r2SCAN+rVV10 run on P-3m1 HfTe2(0001) on P6222 TaGe2(10-10) finished: work of separation per unit area = 0.993 J/m2, shortest film–substrate distance = 2.76 Å, contact potential difference Φ(HfTe₂) − Φ(TaGe₂) = 0.799 eV
r2SCAN+rVV10 run on F-43m GaAs(110)/Amm2 BaTiO₃(010) stack finished: work of separation per unit area = 1.14 J/m2, shortest film–substrate distance = 1.97 Å, interfacial dipole = 1.65 eV
r2SCAN+rVV10 run on Fm-3m NaF(100) on F-43m GaSb(100), fit 2 finished: work of separation per unit area = 0.347 J/m2, shortest film–substrate distance = 2.10 Å, interfacial dipole = -1.94 eV
r2SCAN+rVV10 run on Cmcm BaPd(010)/P-4m2 AlInP₂(100) [zincblende (110)] stack (remark: this method failed a lab check: work of separation) finished: work of separation per unit area = 1.11 J/m2
r2SCAN+rVV10 run on R-3m KLaTe₂(0001)/R-3 La₄Ti₃O₁₂(0001) stack finished: work of separation per unit area = 0.661 J/m2, shortest film–substrate distance = 2.55 Å, interfacial dipole = -1.00 eV
r2SCAN+rVV10 run on I4₁/amd Mo₂N(001)/F-43m ScNiSb(100) stack (remark: this method failed a lab check: work of separation) finished: work of separation per unit area = 2.66 J/m2
r2SCAN+rVV10 run on C2/m Nb₂Se(001)/P-3m1 BaMg₂As₂(10-11) stack (remark: this method failed a lab check: work of separation) finished: work of separation per unit area = 0.732 J/m2
r2SCAN+rVV10 run on I-42d AgInS₂(110)/Pnma CaZrO₃(100) stack finished: work of separation per unit area = 1.15 J/m2, shortest film–substrate distance = 2.12 Å, interfacial dipole = 0.753 eV
r2SCAN+rVV10 run on I4₁/amd Sn(100)/Pm-3m SrMg(110) stack finished: work of separation per unit area = 1.45 J/m2, shortest film–substrate distance = 2.98 Å, contact potential difference Φ(Sn) − Φ(SrMg) = 1.13 eV
r2SCAN+rVV10 run on P63mc GaN(10-10) on Fm-3m SrO(100) finished: work of separation per unit area = 1.10 J/m2, shortest film–substrate distance = 1.96 Å, interfacial dipole = 2.99 eV
r2SCAN+rVV10 run on P-6m2 MoP(10-10) on Pmn21 Ag3PS4(010) (remark: this method failed a lab check: work of separation) finished: work of separation per unit area = 0.501 J/m2
r2SCAN+rVV10 run on Pm-3m LaB₆(111)/P-4m2 AlInAs₂(100) [zincblende (110)] stack (remark: this method failed a lab check: work of separation) finished: work of separation per unit area = 0.765 J/m2
r2SCAN+rVV10 run on Fm-3m Ag(100) on R-3m TlErS2(0001), fit 2 (remark: this method failed a lab check: work of separation) finished: work of separation per unit area = 0.499 J/m2
r2SCAN+rVV10 run on P63/mmc Tl(10-10) on Cmc21 Bi2SiO5(100) (remark: this method failed a lab check: work of separation) finished: work of separation per unit area = 0.775 J/m2
r2SCAN+rVV10 run on Fm-3m VH₂(111)/Ima2 Ca₂Al₂O₅(110) stack, coincidence cell 2 (remark: this method failed a lab check: work of separation) finished: work of separation per unit area = 0.914 J/m2
r2SCAN+rVV10 run on C2/m Ni₃Sn₄(100)/Cmcm CaPtO₃(011) stack (remark: this method failed a lab check: work of separation) finished: work of separation per unit area = 2.54 J/m2